DD-PBE0 on HSE06 geometries predicts that N on C's site next to a vacancy of C in C [Fd-3m] (charge 0, spin 1/2, about Cs symmetry, nucleus: C with 4 C at 1.54 to 1.56 Å, 2.43 Å from the atom with the most spin, mean of 2 alike) (remark: may be spin-contaminated) has an A_iso(¹³C) of 30.5 MHz, a b(¹³C) (where A∥ = a + 2b) of 4.63 MHz and a Voronoi spin population of the atom of 0.035 electrons.

LAK on r2SCAN geometries gives an O atom (neighbours Ga at 1.78 Å (which has 3 O), Zn at 1.94 Å (4 O), Zn at 2.05 Å (4 O); 2.56 Å from the defect) at an O vacancy (charge +2; the missing O was bonded to 1 Ga and 2 Zn; nearest metals Zn at 2.1 Å, Zn at 2.1 Å, Ga at 2.5 Å, Zn at 2.9 Å and Zn at 3.3 Å) in Ga-Zn-O in the amorphous phase (Ga:Zn at. ratio 1:2) (remark: such values missed their lab check; a learned potential made the glass; includes a lasting rearrangement of the glass) a ¹⁷O QCC (C_Q) of 3.50 MHz and an EFG tensor asymmetry of 0.49.

HSE06 on r2SCAN geometries predicts that a Ga atom (with a share of the trapped electrons; neighbours O at 1.90, 1.92 and 1.97 Å; nearest metal Ga at 2.52 Å; 4.04 Å from the defect) at interstitial H (charge -1; as a hydroxyl; nearest metals Zn at 2.3 Å, Ga at 2.5 Å, Ga at 3.1 Å, Zn at 3.4 Å and Ga at 3.4 Å) in Ga-Zn-O in the amorphous phase (Ga:Zn at. ratio 2:1) (remark: such values missed their lab check; a learned potential made the glass; metals trap two of the electrons; the sign means little, as η is near 1) has a C_Q(⁷¹Ga) of 32.7 MHz and an EFG tensor asymmetry of 0.93.

r²SCAN predicts that an O atom (bonded to 3 In and 1 Zn; 3.04 Å from the defect) at interstitial H (charge -1; as H on metal; nearest metals In at 1.7 Å, In at 1.8 Å, In at 2.7 Å, Zn at 3.4 Å and Zn at 3.6 Å) in In-Zn-O in the amorphous phase (In:Zn at. ratio 5:1) (remark: not checked against measurements; a learned potential made the glass; usually not the lowest form at this charge; without the cell's charged background, about 0.2 eV higher per unit of positive charge; with the core hole its sign may differ) has an initial-state oxygen 1s core-electron binding energy minus its mean value in the film without defects of -0.14 eV and an O 1s binding energy shift without final-state effects, relative to the same atom in the absence of the defect of -0.03 eV.

rev-vdW-DF2 predicts that Pt(CH3)(CO)2* → Pt(CO)2* + CH3* on Pt(111) (remark: this method missed its lab check; a ligand is bound by another atom than usual; the barrier may be too low, as DFT didn't follow the whole path; an earlier saddle may be higher) has a barrier height from the adsorbed reactant to the transition state of 0.49 eV.

r2SCAN on HSE06 geometries gives tungsten at the gallium position in hexagonal gallium(III) nitride (charge +1, spin 1, about C3v symmetry, nucleus: N with 1 W at 1.98 Å and 3 Ga at 1.98 to 1.99 Å, 1.98 Å from the atom with the most spin, mean of 3 alike) (remark: in a test radical the isotropic part was over 25% off the all-electron value) an a_iso(¹⁴N) of -0.28 MHz and a ¹⁴N anisotropic hyperfine constant b (A∥ = a + 2b) of 0.67 MHz.

PBEsol on HSE06 geometries gives a nitrogen interstitial complexed with a nitrogen interstitial in wurtzite aluminum nitride [P63mc, hexagonal] (+1 charge state, S = 1/2, symmetry close to C1) a spin population summed over all Al atoms of 0.09 electrons and a spin population summed over all N atoms of 0.91 electrons.

ωB97M-V/SMD//B3LYP-D4 gives breaking of the Hf–O bond of cluster Hf(OH)3–OY(OH)2(H2O) (model of doped or mixed HfO2) by HF2⁻ ions in water (3 additional explicit H₂O, etchant at 1 mol L⁻¹, path starting with binding of the new group at the metal center) (remark: this method missed its lab check; the metal has fewer neighbors than in many solids, so may react far more easily than its film; the metal may hold too few waters; ωB97M-V's barriers on metals are below measured ones; forms with a further bridge, which can be much lower, were left out) a ΔG‡ component at 25 °C from the electronic energy in vacuum of 98.4 kJ mol⁻¹, a ΔΔG‡_solv (continuum model, 25 °C) of -32.1 kJ mol⁻¹, a ZPE correction to the activation free energy at 25 °C of 0.9 kJ mol⁻¹, a thermal enthalpy contribution to ΔG‡ at 25 °C of -2.4 kJ mol⁻¹ and an entropy term (-TΔS) of the free energy barrier at 25 °C of 5.3 kJ mol⁻¹.

r2SCAN-D4//rev-vdW-DF2 gives Be4(NO3)6O in the solid state (molecular crystal, space group Pa-3, 8 formula units per primitive cell) (remark: the same calculation in rev-vdW-DF2 missed its lab check on differences between like compounds) an electronic energy change on sublimation (no vibrational terms) of 125.2 kJ mol⁻¹, a sublimation enthalpy ΔH_sub at 298 K of 120.3 kJ mol⁻¹ and a D4 dispersion correction to the static sublimation energy of 69.8 kJ mol⁻¹.

G0W0@ωB97X-D3(BJ)//ωB97X-D3(BJ) predicts that gaseous BH2Me (name: methylborane) (remark: not checked against measurements) has a binding energy of occupied level 6, counted from the highest, with levels of like energy grouped of 23.1 eV.

r2SCAN+rVV10 gives a shorted capacitor of polar (Pca21) ZrO2 (001) between W(110) electrodes (8 cation planes thick, bcc W strained to fit the film, abrupt single-domain model, polarization counted from cubic fluorite, with 1/2 O removed and 1/2 N added for each outermost cation at its top interface, polarized toward the top interface, planes counted from the interface that the polarization points away from) (remark: not checked against measurements) a PDOS of cation plane 1 at the Fermi level of 0.094 per eV per cation, a PDOS of cation plane 2 at the Fermi level of 0.0062 per eV per cation, a PDOS of cation plane 3 at the Fermi level of 0.00029 per eV per cation, a PDOS of cation plane 4 at the Fermi level of 2.7e-05 per eV per cation, a PDOS of cation plane 5 at the Fermi level of 4.8e-05 per eV per cation and a PDOS of cation plane 6 at the Fermi level of 0.00056 per eV per cation.

PBE0-D3(BJ)//ωB97X-D3(BJ) predicts that the gas-phase protolysis SiH2I2 + H2O2 → SiH2IOOH + HI (remark: the same calculation in ωB97M-V missed its lab check on activation energies; part of the path wasn't followed, so the barrier may be higher) has an enthalpy of the singlet transition state relative to the separated reactants at 298 K of 46.7 kJ mol⁻¹.

r²SCAN gives a Zn atom (bonded to 4 O; 2.66 Å from the defect) at interstitial H (charge -1; as a hydroxyl; nearest metals Ga at 2.3 Å, Zn at 2.4 Å, Zn at 2.6 Å, Zn at 2.7 Å and Zn at 2.9 Å) in Ga-Zn-O in the amorphous phase (Ga:Zn at. ratio 1:1) (remark: such values missed their lab check; a learned potential made the glass; metals trap two of the electrons) a nuclear quadrupole coupling constant C_Q of ⁶⁷Zn of 31.0 MHz and an EFG tensor asymmetry of 0.37.

LC-ωPBE-D3(BJ)/SMD//B3LYP-D4 predicts that hydrolytic Si–N scission by the acid H3O⁺(aq) in a Si(NH2)3-NH2 cluster representing silicon nitride (microsolvated by 4 extra waters, 1 mol/L etchant, associative route) (remark: this method missed its lab check; a structure keeps a stray imaginary mode) has a G_rel of the 1st intermediate (adduct, T = 25 °C, referenced to separated reactants) of -34.5 kJ mol⁻¹.

LAK on r2SCAN geometries gives an O atom (bonded to 1 In and 2 Ga; 3.12 Å from the defect) at an O vacancy with one H 2.4 Å away (charge -1; as H on metal; the missing O was bonded to 2 In, 1 Ga and 1 Zn; the metals nearest to the vacant site are In at 1.5 Å, In at 1.8 Å, Zn at 2.6 Å, Ga at 2.9 Å and Zn at 3.7 Å) in amorphous In-Ga-Zn-O (In:Ga:Zn = 5:1:3) (remark: such values missed their lab check; a learned potential made the glass; it may ionize in a larger cell; metals trap two of the electrons, and in HSE06 such forms are almost never as stable as charge +1) a ¹⁷O QCC (C_Q) of 4.94 MHz.

rev-vdW-DF2//r2SCAN+rVV10 predicts that the reaction Zr(CF3COO)4* → Zr vacancy + Zr(CF3COO)4(g) at a top Zr atom (originally bonded to 6 F; already out on the surface, 6.4 Å from its lattice site) on fluorinated (-111)-oriented slab of monoclinic ZrO2 with 18.0 × 10¹⁴ fluorine atoms per cm² (for a reconstructed variant of the surface, lateral cell area 1.33 nm²) (remark: not checked against measurements; crowded by its periodic images; includes a rearrangement of the surface; the surface has many rebuilt forms, and lower ones may exist; the surface is metastable, as it has a lower form) has an energy required for desorption of the etch product of 3.82 eV.

HSE predicts that Sn on Te's site in ZnTe [F-43m] (charge -2) has an onsite force constant Φii of the tin atom along any direction of 10.6 eV/Å².

HSE gives nitrogen at the oxygen position complexed with phosphorus at the silicon position in HfSiO4 (hafnium orthosilicate) [I41/amd, tetragonal] (charge -1, spin 1/2, about C1 symmetry, nucleus: O with 1 P at 1.55 Å and 2 Hf at 2.24 Å, 2.24 Å from the atom with the most spin) (remark: this charge is never the stable one) a principal component of A(¹⁷O) with the smallest absolute value of 5.86 MHz, a ¹⁷O principal hyperfine coupling constant (middle by magnitude) of 8.76 MHz, a largest-magnitude principal value of the ¹⁷O hyperfine tensor of 9.38 MHz and a core spin-polarisation contribution to A_iso(¹⁷O) of -0.04 MHz.

r²SCAN gives interstitial O near the interface of amorphous Al2O3 on amorphous SiO2 (0.3 Å into the amorphous SiO2 from interface 2, bonded to 1 Al + 1 O + 1 Si at charge 0, bonded to 3 Al at charge -2) (remark: one site in one model; its depth differs with its charge; the same calculation in HSE06 missed its lab check) an effective Hubbard correlation energy U of the defect at charge -1 of -0.16 eV.

r²SCAN gives an O atom (of a hydroxyl; neighbours Zn at 2.00 Å (which has 4 O), In at 2.26 Å (5 O), In at 2.40 Å (5 O); H at 0.983 Å; 0.98 Å from the defect) at interstitial H (charge +1; as a hydroxyl; nearest metals Zn at 2.6 Å, In at 2.7 Å, In at 3.0 Å, In at 3.0 Å and In at 3.0 Å) in amorphous In-Ga-Zn-O (In:Ga:Zn = 2:1:1) (remark: not checked against measurements; a learned potential made the glass; includes a lasting rearrangement of the glass; without the cell's charged background, about 0.2 eV higher per unit of positive charge; with the core hole its sign may differ) an initial-state oxygen 1s core-electron binding energy minus its mean value in the film without defects of 0.69 eV and an O 1s binding energy shift without final-state effects, relative to the same atom in the absence of the defect of 0.81 eV.

RPBE//rev-vdW-DF2 gives the W adatom on Si-terminated tetragonal WSi2(112) at an initial O coverage of 14.5 nm⁻² (lateral cell area: 1.24 nm²) (remark: the same calculation in rev-vdW-DF2 missed its lab check on clean surfaces; the surface itself rearranges; the layer rearranges into a higher form than its reference, and a lower one may exist; an adsorbed state may be short-lived; the layer has a lower arrangement that the search missed; may include a further rebuilding of the surface) a ΔE_form vs. W(s) of 0.96 eV and an adsorption energy difference from the bare surface (positive if weaker) of -0.34 eV.

r2SCAN+rVV10 predicts that a short-circuited CoSi2(001)/Hf0.5Zr0.5O2(001)/CoSi2(001) capacitor with a ferroelectric Pca2_1 film and Si-terminated electrodes (8 cation planes thick, ordered alloy, fluorite-type CoSi2 strained to fit the film, abrupt single-domain model, polarization counted from cubic fluorite, with 1/2 O removed and 1/2 F added for each outermost cation at its top interface, polarized toward the top interface) (remark: the same calculation in HSE06 missed its lab check; the electrode is strained by up to 5.1%) has an electron injection barrier at the electrode from which the polarization points away of 1.62 eV, an electron SBH at the interface on the head side of the polarization vector of 1.87 eV, a p-type SBH (polarization away from the interface) of 2.97 eV and an EF − EV at the interface that the polarisation points towards of 2.73 eV.

transition-state theory with Eckart tunneling on ωB97M-V//ωB97X-D3(BJ) gives the gas-phase ligand-exchange reaction RhH(CO)4 + In(CH3)3 → Rh(CH3)(CO)4 + InH(CH3)2 (remark: not checked against measurements; a far lower saddle may exist) a log10(k∞/cm³ molecule⁻¹ s⁻¹) at 100 °C of -39.5, a log10(k∞/cm³ molecule⁻¹ s⁻¹) at 200 °C of -34.5, a log10(k∞/cm³ molecule⁻¹ s⁻¹) at 300 °C of -31.1 and a log10(k∞/cm³ molecule⁻¹ s⁻¹) at 400 °C of -28.7.

r2SCAN+rVV10 predicts that (Zn, Hf) co-doped layered hexagonal AlN with 16.7% Zn and 16.7% Hf on the cation sites, layers held flat (in-plane lattice fixed to that of wurtzite (0001) at -1% biaxial strain, one Al32Zn8Hf8N48 special quasirandom structure) (remark: not checked against measurements) has an a lattice parameter of 3.181 Å and a c lattice parameter of 4.680 Å.